Formula; Space group; Theory; Remark; B/G; Compressional wave velocity [km/s]; Shear sound velocity [km/s]; Average speed of sound [km/s]; Debye temperature θD [K]; Lower limit of lattice thermal conductivity [W/(m K)]
C18H30O24Zn3; C2, monoclinic; r²SCAN+rVV10; -; 2.39; 5.48; 2.84; 3.18; 459; 1.5
TmTe3; Cmcm; r²SCAN+rVV10; metallic, and in good metals electrons carry most of the heat; 1.92; 3.20; 1.78; 1.98; 191; 0.40
ScTa6C3S6; C2/m; r2SCAN meta-GGA; metallic, and in good metals electrons carry most of the heat; 1.53; 5.16; 3.05; 3.37; 399; 0.99
vacancy-ordered double perovskite cesium hexachlorotellurate(IV); -; r²SCAN+rVV10; -; 1.79; 2.76; 1.56; 1.74; 165; 0.33
CaBiRhO6; P-31c; r2SCAN meta-GGA; -; 2.26; 5.10; 2.69; 3.01; 375; 1.0
Pd4Cu5Ge; P-1, triclinic; r2SCAN meta-GGA; metallic, and in good metals electrons carry most of the heat; 3.12; 4.85; 2.30; 2.58; 326; 0.94
Sr6ZnRu2O12; C2/m, monoclinic; r2SCAN meta-GGA; -; 1.93; 6.10; 3.38; 3.77; 467; 1.2
Hf5TaC4; C2/m, monoclinic; r2SCAN meta-GGA; metallic, and in good metals electrons carry most of the heat; 2.66; 4.75; 2.38; 2.67; 327; 0.89
beta-triboron silicide; -; r2SCAN meta-GGA; -; 1.17; 11.9; 7.51; 8.26; 1135; 3.2
BaCa2Mg3; P4/mmm, tetragonal; r2SCAN meta-GGA; metallic, and in good metals electrons carry most of the heat; 2.49; 3.81; 1.95; 2.18; 199; 0.40
Rb2Nb6VCl18; R-3, rhombohedral; r²SCAN+U; -; 1.49; 3.85; 2.29; 2.54; 264; 0.58
ordered Cu2In0.5Ga0.5; F-43m, cubic; r2SCAN meta-GGA; metallic, and in good metals electrons carry most of the heat; 2.45; 4.64; 2.39; 2.67; 332; 0.91